Simulation summary

Calculations on an ordered monolayer of the alcohol C10H5F17O (R-OH → RO* + H*, R = 1H,1H,2H,2H-perfluorodecyl, H* on a surface anion) on clean α-Al2O3(0001) surface (molecular coverage 3.41 nm⁻², 2 per periodic cell) with rev-vdW-DF2 (remark: this kind of calculation missed its lab check; such changes were mostly too negative) yield a work function change upon coating (vacuum level shift, no band bending) of 1.02 eV. Calculations on an ordered monolayer of the thiol C18H38S (R-SH → RS* + ½ H2, R = octadecyl) on pristine Cu(100) (molecular coverage 3.94 nm⁻², 1 per periodic cell) with optB88-vdW on rev-vdW-DF2 geometries (remark: this kind of calculation missed its lab check; without the metal adatoms that real thiolates bind; such changes were mostly too negative; noisy by about 0.05 eV) yield a work function change upon coating of -1.52 eV. With r²SCAN+rVV10 on rev-vdW-DF2 geometries, we obtain for an ordered monolayer of the carboxylic acid C12H24O3 (R-COOH → RCOO* + ½ H2, R = 11-hydroxyundecyl) on bare Mo(110) (3.58 molecules per nm², 1 per cell) (remark: this kind of calculation missed its lab check; such changes were mostly too negative; a carboxylate has bent over, and binds through its carbon too) a work function change upon coating of -0.87 eV. With r²SCAN+rVV10 on rev-vdW-DF2 geometries, we obtain for an ordered monolayer of the carboxylic acid C9H18O2 (R-COOH → RCOO* + ½ H2, R = octyl) on pristine W(110) (molecular coverage 4.04 nm⁻², 2 per periodic cell) (remark: this kind of calculation missed its lab check; such changes were mostly too negative; a carboxylate has bent over, and binds through its carbon too) a work function change upon coating of -1.68 eV.